ordered In0.5AlGa0.5Se3, two-dimensional crystal, +2.4% biaxial strain in its plane
functional: PBE+D3(BJ)
remark: doubtful
conduction-band effective mass: 0.20 m_e

wurtzite SiGe (P63mc), +2.4% uniaxial strain along [11-20], other dimensions held
functional: DFT (LDA)
strain energy per atom: 6.331 meV atom⁻¹
axial stress under uniaxial loading (tensile positive): 4.021 GPa

Cr2AsP7 (Cc)
functional: DFT-PBE
maximum local spin moment: 1.280 Bohr magnetons

Cd3HgZn2Se6 (P3m1), +1.5% biaxial strain in the (0001) plane
functional: vdW-DF-cx
remark: doubtful: the gap is so narrow that the bands may be crossed or inverted
theoretical smallest valence-to-conduction band gap at the same k-point: 0.085 eV

MgHg2N2 (P-3m1)
functional: DFT-r2SCAN
average DOS within approximately ±0.2 eV of the Fermi level: 0.374 states/eV per atom

Hf2ZrTiS2Se6 (Cm), +1.5% biaxial strain in the (100) plane
functional: r²SCAN+D3(BJ)
a: 25.04 angstrom
b lattice parameter: 3.732 angstrom
unit-cell parameter c: 6.459 angstrom
density ρ: 5.887 g cm⁻³
mean nearest-neighbour distance: 2.593 angstrom
minimum first-shell coordination distance d_min of Hf: 2.546 angstrom

SiGe2N4 (P2_1/m), +2% biaxial strain in the (010) plane
functional: DFT-PBEsol
conduction-band effective mass: 0.32 m_e

Ba3ZrOsO7 (I4mm)
functional: r²SCAN+rVV10
average DOS within approximately ±0.4 eV of the Fermi level: 0.178 states/eV per atom
spin polarization around the Fermi energy: -44.25 %
maximum local spin moment: 0.959 Bohr magnetons